First-principles data

We ran r2SCAN on the dysprosium silver zirconium sulfide DyAgZrS4 [Imma] and found that its minimum Ag–S interatomic distance is 2.54 Å, its minimum Zr–S interatomic distance is 2.56 Å and its minimum Dy–S interatomic distance is 2.71 Å.
We ran r2SCAN on the Mg-Co-Zn compound Mg14CoZn [Amm2] and found that its minimum Mg–Co interatomic distance is 2.85 Å, its minimum Mg–Zn interatomic distance is 2.86 Å and its d_NN(Mg–Mg) is 2.98 Å.
We ran r2SCAN+U on TlMgUCl6 [P-31c] and found that its minimum Mg–Cl interatomic distance is 2.52 Å, its minimum U–Cl interatomic distance is 2.78 Å and its minimum Tl–Cl interatomic distance is 3.22 Å.
When Au3Ge2 [Cmcm] is calculated with r2SCAN, the minimum Au–Ge interatomic distance is 2.62 Å.
We ran r2SCAN on Nb2Co3Ni3 [Pmmm] and found that its minimum Nb–Co interatomic distance is 2.52 Å, its minimum Co–Ni interatomic distance is 2.53 Å and its d_NN(Ni–Ni) is 2.54 Å.
When the silver gold iodide AgAuI6 [P-1] is calculated with r2SCAN+rVV10, the minimum Au–I interatomic distance is 2.67 Å, the d_NN(I–I) is 2.77 Å and the minimum Ag–I interatomic distance is 2.94 Å.
We ran r2SCAN+U+rVV10 on the copper palladium bromide CuPd2Br6 [C2/c] and found that its minimum Cu–Br interatomic distance is 2.42 Å and its minimum Pd–Br interatomic distance is 2.44 Å.
We ran r2SCAN on Ba5In3 [P4/ncc] and found that its d_NN(In–In) is 2.83 Å and its minimum Ba–In interatomic distance is 3.67 Å.
When ordered Cd0.5Zn0.5O [Cmc21] is calculated with r2SCAN, the minimum Zn–O interatomic distance is 1.96 Å and the minimum Cd–O interatomic distance is 2.21 Å.
We ran r2SCAN on Mg3Pd2Pt2 [C2/m] and found that its minimum Mg–Pt interatomic distance is 2.65 Å and its minimum Mg–Pd interatomic distance is 2.69 Å.
When the Fe-Ni compound Fe3Ni [Immm] is calculated with r2SCAN, the d_NN(Fe–Fe) is 2.47 Å and the minimum Fe–Ni interatomic distance is 2.47 Å.
When Pd3Bi2 [Ibam] is calculated with r2SCAN, the d_NN(Pd–Pd) is 2.72 Å and the minimum Pd–Bi interatomic distance is 2.74 Å.
We ran r2SCAN on Hf2ZrNiPd3As4 [Pm] and found that its minimum Ni–As interatomic distance is 2.42 Å, its minimum Pd–As interatomic distance is 2.48 Å, its minimum Zr–As interatomic distance is 2.61 Å and its minimum Hf–As interatomic distance is 2.71 Å.
When TaBr2Cl2 [Immm] is calculated with r2SCAN+rVV10, the minimum Ta–Cl interatomic distance is 2.31 Å and the minimum Ta–Br interatomic distance is 2.56 Å.
When the lanthanum iron phosphide La2Fe12P7 [Pm] is calculated with r2SCAN, the minimum Fe–P interatomic distance is 2.21 Å and the minimum La–P interatomic distance is 2.91 Å.
We ran r2SCAN on HfNiGa4 [Cmcm] and found that its minimum Ni–Ga interatomic distance is 2.32 Å, its d_NN(Ga–Ga) is 2.63 Å and its minimum Hf–Ga interatomic distance is 2.72 Å.